First-principles data

amorphous InGaZnO4 (cooled at 270 K/ps), Zn atom (neighbours O at 1.85, 1.88, 2.08 and 2.09 Å; nearest metal In at 3.10 Å; 2.75 Å from the defect) at interstitial H (charge +1; as a hydroxyl; nearest metals In at 2.4 Å, In at 2.6 Å, Zn at 2.8 Å, Zn at 2.8 Å and Ga at 2.8 Å) by LAK ΔSCF on r2SCAN geometries (remark: not checked against measurements; a learned potential made the glass; without the cell's charged background, about 0.2 eV higher per unit of positive charge) → core-level Zn 2p binding-energy shift (relative to its element's mean in the defect-free film) -0.08 eV